Calculated properties

Q: What does DFT-r2SCAN give for Ru4CaSi2 in #65?
A: The average volume per atom is 15.6 Å^3/atom.

Q: What does DFT-r2SCAN give for Rh2NiZr in #123?
A: The EFG Vzz (Zr) is -0.41 ×10²¹ V/m², the quadrupole asymmetry parameter for zirconium is 0.00, the magnitude of CQ(Zr) is 1.76 MHz, the maximum zirconium nuclear quadrupole resonance (NQR) frequency is 0.529 MHz, the EFG Vzz (Ni) is 0.00 ×10²¹ V/m² and the EFG Vzz (Rh) is -6.45 ×10²¹ V/m².

Task: estimate the r²SCAN+U result for CuCr2P4O14 in #14.
Answer: avg. Bader vol. (Cu) 12.7 Å3, avg. Bader vol. (Cr) 7.6 Å3, avg. Bader vol. (P) 2.8 Å3 and avg. Bader vol. (O) 15.3 Å3

Q: What does DFT-r2SCAN give for Ca2IrSn8 in P4/mmm?
A: The enthalpy of formation is -0.30 eV atom⁻¹.

Task: estimate the DFT-r2SCAN result for PtAu2Zn2 in Cmmm.
Answer: Im ε_inter at ħω = 0.5 eV 36, Im ε_inter at ħω = 0.75 eV 19, Im ε_inter at ħω = 1 eV 24, Im ε_inter at ħω = 1.25 eV 23, Im ε_inter at ħω = 1.5 eV 18 and Im ε_inter at ħω = 2 eV 12

Task: estimate the DFT-r2SCAN result for SnNi2Zr2 in #65.
Answer: Fermi-level density of states g(EF) in the presence of SOC 0.54 per eV per atom

Task: estimate the r²SCAN+rVV10 result for C9H17B9FeO2 in #2.
Answer: mh* at 19° from [01−1] 17 m₀ and mh* at 24° from [1−1−1] 45 m₀

Task: estimate the DFT-r2SCAN result for Ga8Ir3Dy3 in #71.
Answer: shear modulus 61.4 GPa, E-modulus 156 GPa, ν 0.27, D_calc 10.8 g/cm3, bulk modulus B 111 GPa and universal elastic anisotropy index 0.19

Q: What does DFT-r2SCAN give for Pd2Rh5Fe in #139?
A: The n(Fe 3d) per atom summed over filled states is 6.4, the occupied Fe 3d band centre relative to EF is -3.58 eV, the n(Rh 4d) per atom summed over filled states is 8.2, the occupied Rh 4d band centre relative to EF is -2.73 eV, the n(Pd 4d) per atom summed over filled states is 9.2 and the occupied Pd 4d band centre relative to EF is -3.07 eV.

Task: estimate the r²SCAN+rVV10 result for C13H13NOSe in #2.
Answer: average volume per atom 9.6 Å^3/atom

Task: estimate the r²SCAN+rVV10 result for SrGe2F6 in #12.
Answer: C11 58.0 GPa, C12 24.5 GPa, C13 24.2 GPa, C22 95.7 GPa, C23 28.9 GPa and C33 44.7 GPa

Q: What does DFT-r2SCAN give for SnZnSm in #194?
A: The avg. Bader vol. (Sm) is 20.5 Å3, the avg. Bader vol. (Zn) is 18.9 Å3 and the avg. Bader vol. (Sn) is 32.5 Å3.

Task: estimate the r²SCAN+rVV10 result for AlInMnTe4 in #82.
Answer: mean Bader effective charge QB of Mn 0.96 e, mean Bader effective charge QB of In 0.82 e, mean Bader effective charge QB of Al 1.98 e and mean Bader effective charge QB of Te -0.94 e

Task: estimate the DFT-r2SCAN result for PtMg5 in #51.
Answer: ωp 5.74 eV, Fermi-surface rms average of vF 7.81 ×10⁵ m/s, ρ·λ 12.5 ×10⁻¹⁶ Ω m², ωp,min 5.20 eV, maximum Drude plasma frequency 6.56 eV and ρλ along the most favorable axis 9.68 ×10⁻¹⁶ Ω m²

Q: What does DFT-HSE06 give for HfUK2N4 in #10?
A: The calculated lowest direct bandgap is 2.30 eV, the calculated SOC-corrected band gap is 2.12 eV and the calculated Eg^dir (with SOC) is 2.23 eV.

Task: estimate the r²SCAN + spin-orbit coupling result for C10H10N4O2 in #2.
Answer: electronic band gap at the r2SCAN+SOC level 2.48 eV